Simulation summary

reaction Al(N(CH3)2)3* + Ni(tmeda)Cl2* → Al(N(CH3)2)3Cl* + Ni(tmeda)Cl* on Al-terminated NiAl(100), tmeda: tetramethylethylenediamine
functional: rev-vdW-DF2
remark: a much lower path may exist
dTS(Ni-Cl), breaking bond: 3.68 Å
length of the forming Al-Cl bond in the transition state: 2.54 Å
absolute value of the transition-state imaginary frequency, frozen slab: 141 cm^-1
transition-state net Bader charge of the adsorbate: -2.97 e
ΔE_ZPE‡ for the forward reaction: -0.04 eV